DFT results

We ran r2SCAN+rVV10 on ordered Ta$_{0.5}$Nb$_{0.5}$P in Pm, #6 and found that its electronic DOS in a window of about ±0.4 eV centered on the Fermi energy is 0.442 states/eV per atom.
When Fe$_{2}$PtNi$_{9}$ in P4/mmm, #123 is calculated with DFT-r2SCAN, the electronic DOS in a window of about ±0.4 eV centered on the Fermi energy is 0.821 states/eV per atom, the spin polarisation in the vicinity of the Fermi level is -61.78 % and the highest spin moment of any atom is 3.107 Bohr magnetons.
When TiNb$_{4}$VN$_{6}$ in Pmm2, #25 (external pressure of 4 GPa) is calculated with DFT-r2SCAN, the electronic DOS in a window of about ±0.4 eV centered on the Fermi energy is 0.500 states/eV per atom.
We ran DFT-PBEsol on ScBSb2 in Amm2 and found that its electronic DOS in a window of about ±0.4 eV centered on the Fermi energy is 0.501 states/eV per atom.
We ran DFT-PBEsol on BaFeO$_{3}$ in Pm$\bar{3}$m, #221 (spins antiparallel between neighbouring (001) planes) and found that its electronic DOS in a window of about ±0.4 eV centered on the Fermi energy is 0.270 states/eV per atom, its highest spin moment of any atom is 2.678 Bohr magnetons and its energy difference E − E(FM start) is 54.24 meV per Fe atom.
When Hf3NbO8 in Pm-3m (at 3 GPa) is calculated with SCAN (remark: doubtful: the average over energy may be far from the value at the Fermi level itself, and can even change the other way), the electronic DOS in a window of about ±0.4 eV centered on the Fermi energy is 0.329 states/eV per atom.
When VCoSi in Pnma, #62 is calculated with DFT-PBE (remark: doubtful: the average over energy may be far from the value at the Fermi level itself, and can even change the other way), the electronic DOS in a window of about ±0.4 eV centered on the Fermi energy is 0.796 states/eV per atom.
We ran DFT-PBE on Hf$_{8}$C$_{5}$ in R$\bar{3}$m, #166 (cell parameters taken from Ti$_{8}$C$_{5}$) (remark: doubtful: the average over energy may be far from the value at the Fermi level itself, and can even change the other way) and found that its electronic DOS in a window of about ±0.4 eV centered on the Fermi energy is 0.360 states/eV per atom.
We ran r2SCAN+D3(BJ) on NbW$_{2}$MoS$_{8}$ in P3m1, #156 and found that its electronic DOS in a window of about ±0.4 eV centered on the Fermi energy is 0.195 states/eV per atom.
When Nb$_{3}$TiO$_{8}$ in P2/m, #10 (+1.5% [001] uniaxial strain) is calculated with DFT-PBEsol, the electronic DOS in a window of about ±0.4 eV centered on the Fermi energy is 0.463 states/eV per atom, the ΔE vs. the undeformed cell is 1.079 meV atom⁻¹ and the axial stress under uniaxial loading (tensile positive) is 2.117 GPa.
We ran DFT-PBEsol on CoAgAl$_{2}$ in P4/mmm, #123 (spins antiparallel between neighbouring (100) planes) and found that its electronic DOS in a window of about ±0.4 eV centered on the Fermi energy is 0.461 states/eV per atom, its highest spin moment of any atom is 0.216 Bohr magnetons and its total energy with respect to the ferromagnetically initialised solution is 21.25 meV per Co atom.
We ran DFT-PBE on RuCuAl$_{4}$ in P2$_{1}$/m, #11 and found that its electronic DOS in a window of about ±0.4 eV centered on the Fermi energy is 0.407 states/eV per atom.
When Ca$_{3}$ZnCu$_{2}$O$_{6}$ in P2/m, #10 is calculated with PBE+D3(BJ), the electronic DOS in a window of about ±0.4 eV centered on the Fermi energy is 0.147 states/eV per atom.
We ran DFT-r2SCAN on orthorhombic TiNiSi in Pnma, #62 ((001) plane strained biaxially by +2%) and found that its electronic DOS in a window of about ±0.4 eV centered on the Fermi energy is 0.499 states/eV per atom.
When TaNbO4 in Pmmm (at 6 GPa) is calculated with DFT-r2SCAN, the electronic DOS in a window of about ±0.4 eV centered on the Fermi energy is 0.374 states/eV per atom.
We ran optB88-vdW on WHf2SiO8 in P3m1 (at 2 GPa) and found that its electronic DOS in a window of about ±0.4 eV centered on the Fermi energy is 0.362 states/eV per atom.